Calculated properties

Q: What does r²SCAN+rVV10 give for FePt(001) [P4/mmm] on GaSb(100) [F-43m]?
A: The shortest interatomic distance across the interface is 2.49 Å and the interfacial dipole energy is 0.241 eV.